First-principles data

As₄S₃O [P1, no. 1] was studied in rVV10, where its ΔHf equals -0.3 eV per atom.

Within PBEsol, Fe₃Cu₄Ga [P4/mmm, no. 123] is found to have a ΔHf of 0.1 eV per atom.

Nb₅Mn [Cmmm, no. 65] was studied in HSE06, where its ΔHf equals 0.3 eV per atom.

Within HSE06, In₂SbAlP₃As [Pm, no. 6] is found to have a ΔHf of -0.2 eV per atom.

Within LDA, LiZnPS₄ [I-4, no. 82] is found to have a ΔHf of -0.8 eV per atom.

Within HSE06, Hf₂NbMo₃ [R-3m, no. 166] (remark: doubtful: it includes the strain energy of another functional's geometry) is found to have a ΔHf of -0.1 eV per atom.

Ra₂AsI [R-3m, no. 166] was studied in r2SCAN+D3(BJ), where its ΔHf equals -1.7 eV per atom.

Within PBEsol, BaMgTe2 [R-3m] is found to have a ΔHf of -1.2 eV per atom.

beta-RuP₄ [P-1, no. 2] was studied in HSE06, where its ΔHf equals -0.6 eV per atom.

Within vdW-DF-C09, Mo2RhIr [Pmmm] (remark: doubtful: it includes the strain energy of another functional's geometry) is found to have a ΔHf of -0.3 eV per atom.

Within PBEsol, LuZr₃N₄ [Pm-3m, no. 221] is found to have a ΔHf of -2.0 eV per atom.

Within OFR2, Y₂Pt₃Cu [R-3m, no. 166] (remark: doubtful: it includes the strain energy of another functional's geometry) is found to have a ΔHf of -1.0 eV per atom.